When Cr on Sn's site in rutile SnO2 (space group P42/mnm) (charge -1, spin 3/2, about D2h symmetry) is calculated with r²SCAN on HSE06 geometries, the net unpaired spin on all chromium atoms combined is 2.83 electrons, the net unpaired spin on all oxygen atoms combined is 0.14 electrons and the net unpaired spin on all tin atoms combined is 0.03 electrons.